Simulation summary

Q: What does DFT-PBEsol give for the band of the Si-O stretch of OH bonded to Si (mixed with the motion of the slab's own bonds; bend of OH bonded to Si; the higher in wavenumber of 2 such; 4 modes per cell) at the reacting site after the step O-H* + MoCl5 → O-MoCl4* + HCl on (101)-oriented alpha-cristobalite SiO2 with 4.9 Q3 Si-OH surface sites per nm² (1.6 nm² surface cell) (remark: such values missed their lab check in r2SCAN+rVV10; the product may have lower forms)?
A: The intensity-weighted harmonic frequency ΣI_iω_i/ΣI_i is 963 cm-1.